crystal  functional  conduction band offset ΔE<sub>c</sub> (positive if lower in GaAs<sub>0.6875</sub>P<sub>0.3125</sub>) [eV]  valence band offset ΔE<sub>v</sub> (positive if lower in AlAs<sub>0.6875</sub>P<sub>0.3125</sub>) [eV]  calculated band gap E<sub>g</sub> of GaAs<sub>0.6875</sub>P<sub>0.3125</sub> [eV]  calculated band gap E<sub>g</sub> of AlAs<sub>0.6875</sub>P<sub>0.3125</sub> [eV]
GaAs<sub>0.6875</sub>P<sub>0.3125</sub>/AlAs<sub>0.6875</sub>P<sub>0.3125</sub> interface, pseudomorphic on AlAs<sub>0.6875</sub>P<sub>0.3125</sub>(001)  HSE06+SOC  -0.267  0.603  1.673  2.008